Computed values

MACE-MPA-0 (machine-learned potential) run on Al₂TiSr₃O₉ (space group P3̄m1), biaxially strained by +1% in the (0001) plane, cell otherwise fixed finished: E_strained − E_unstrained = 2.629 meV/atom, average in-plane stress (tensile positive) = 3.553 GPa
DFT (r2SCAN) run on Hg₃SSe₂ (space group P3m1), [112̄0] axis strained by -2.4%, remaining dimensions unchanged finished: E_strained − E_unstrained = 3.587 meV/atom, stress along the uniaxial loading direction (positive for tension) = -1.717 GPa
DFT (PBEsol) run on magnesium sesquicarbide (space group C2/m), +1.5% isotropic strain within the (100) plane finished: E_strained − E_unstrained = 2.074 meV/atom, average in-plane stress (tensile positive) = 1.999 GPa
MACE-MPA-0 (machine-learned potential) run on CuZr₂As₄ (space group P4̄m2), -0.75% isotropic strain within the (001) plane finished: E_strained − E_unstrained = 1.218 meV/atom, average in-plane stress (tensile positive) = -1.436 GPa
MACE-MPA-0 (machine-learned potential) run on CuAsS (space group P3̄m1), biaxially strained by -2.4% in the (101̄0) plane, cell otherwise fixed finished: E_strained − E_unstrained = 11.57 meV/atom, average in-plane stress (tensile positive) = -4.106 GPa
PET-MAD-S 1.6 (machine-learned potential) run on Ga3AlN4 (space group I-42m), +2.4% biaxial strain in the (001) plane, other dimensions held finished: E_strained − E_unstrained = 16.52 meV/atom, average in-plane stress (tensile positive) = 9.450 GPa
DFT (r2SCAN) run on Mg2ZnO3 (space group P4/nmm), +3% uniaxial strain along [100] finished: E_strained − E_unstrained = 6.984 meV/atom, stress along the uniaxial loading direction (positive for tension) = 7.937 GPa
PET-OMat-S (machine-learned potential) run on 3R-silver indium oxide, [11̄00] axis strained by +2.4%, remaining dimensions unchanged finished: E_strained − E_unstrained = 4.022 meV/atom, stress along the uniaxial loading direction (positive for tension) = 3.432 GPa
rVV10 run on In2CdF4 (space group I4/mmm), +3.6% biaxial strain in the (001) plane finished: E_strained − E_unstrained = 12.63 meV/atom, average in-plane stress (tensile positive) = 3.099 GPa
DFT (PBEsol) run on RhNaS₂ (space group P3̄m1), +1% uniaxial strain parallel to [112̄0] finished: E_strained − E_unstrained = 0.681 meV/atom, stress along the uniaxial loading direction (positive for tension) = 1.250 GPa
PET-OMat-S (machine-learned potential) run on Al₂GaInN₄ (space group P4̄2m), +2.4% isotropic strain within the (110) plane finished: E_strained − E_unstrained = 15.17 meV/atom, average in-plane stress (tensile positive) = 8.110 GPa
r2SCAN+rVV10 run on rock-salt PbSe (space group Fm-3m), -1% biaxial strain in the (110) plane finished: E_strained − E_unstrained = 1.899 meV/atom, average in-plane stress (tensile positive) = -1.065 GPa